According to r2SCAN shifted to the HSE06 gap, Na2Ba4Mo2O11 (Amm2) has a refractive index at long wavelengths of 2.03, an electronic permittivity of 4.13, a refractive index at 589 nm of 2.10, a birefringence at long wavelengths of 0.065, a birefringence at 589 nm of 0.082 and a Abbe number of 22.
At the r2SCAN+rVV10 shifted to the HSE06 gap level, C5H4NBr3 (#12) shows a refractive index at long wavelengths of 1.85, an electronic permittivity of 3.43, a refractive index at 589 nm of 1.92, a birefringence at long wavelengths of 0.411, a birefringence at 589 nm of 0.465 and a Abbe number of 16.
At the r2SCAN shifted to the HSE06 gap level, Na3Pr(BO3)2 (P21/c) shows a refractive index at long wavelengths of 1.64, an electronic permittivity of 2.70, a refractive index at 589 nm of 1.66, a birefringence at long wavelengths of 0.022, a birefringence at 589 nm of 0.023 and a Abbe number of 54.
According to r2SCAN+rVV10 shifted to the HSE06 gap, Cs2ThBr6 (Fm-3m) has a refractive index at long wavelengths of 1.81, an electronic permittivity of 3.28, a refractive index at 589 nm of 1.85, a Abbe number of 31, an onset of direct absorption at 1 per μm of 5.45 eV and a theoretical onset above band gap of 0.20 eV.
At the r2SCAN+rVV10 shifted to the HSE06 gap level, BePH3 (#5) shows a refractive index at long wavelengths of 1.81, an electronic permittivity of 3.28, a refractive index at 589 nm of 1.86, a birefringence at long wavelengths of 0.138, a birefringence at 589 nm of 0.160 and a Abbe number of 26.
At the r2SCAN+rVV10 shifted to the HSE06 gap level, CsCePo2 (#166) shows a refractive index at long wavelengths of 2.42, an electronic permittivity of 5.84, a refractive index at 589 nm of 2.64, a birefringence at long wavelengths of 0.122, a birefringence at 589 nm of 0.204 and an onset of direct absorption at 1 per μm of 2.83 eV.
At the r2SCAN+U shifted to the HSE06 gap level, Ni2Fe3W(PO4)6 (#146) shows a refractive index at long wavelengths of 1.89, an electronic permittivity of 3.56, a refractive index at 589 nm of 2.02, a birefringence at long wavelengths of 0.023, a birefringence at 589 nm of 0.126 and an onset of direct absorption at 1 per μm of 2.24 eV.
When CsI (Pm-3m) is measured, the refractive index is 1.8 (at 589 nm) and the electronic permittivity is 3 (mid-infrared, as embedding medium). At the r2SCAN shifted to the HSE06 gap + SOC level, CsCl-type caesium iodide shows a refractive index at long wavelengths of 1.84, an electronic permittivity of 3.37, a refractive index at 589 nm of 1.88, a Abbe number of 26, an onset of direct absorption at 1 per μm of 4.73 eV and a theoretical onset above band gap of 0.01 eV.
At the r2SCAN shifted to the HSE06 gap level, bismuth indate (BiInO3) (#54) shows a refractive index at long wavelengths of 2.18, an electronic permittivity of 4.76, a refractive index at 589 nm of 2.28, a birefringence at long wavelengths of 0.095, a birefringence at 589 nm of 0.110 and an onset of direct absorption at 1 per μm of 3.06 eV.
According to r2SCAN shifted to the HSE06 gap, PbHf3O8 (#3) has a refractive index at long wavelengths of 2.10, an electronic permittivity of 4.42, a refractive index at 589 nm of 2.16, a birefringence at long wavelengths of 0.072, a birefringence at 589 nm of 0.077 and a Abbe number of 28.
According to r2SCAN shifted to the HSE06 gap, NaPbF5 (#15) has a refractive index at long wavelengths of 1.47, an electronic permittivity of 2.15, a refractive index at 589 nm of 1.48, a birefringence at long wavelengths of 0.064, a birefringence at 589 nm of 0.069 and a Abbe number of 41.
According to r2SCAN+rVV10 shifted to the HSE06 gap, AlPoBr (#14) has a refractive index at long wavelengths of 2.37, an electronic permittivity of 5.64, a refractive index at 589 nm of 2.55, a birefringence at long wavelengths of 0.174, a birefringence at 589 nm of 0.260 and a Abbe number of 10.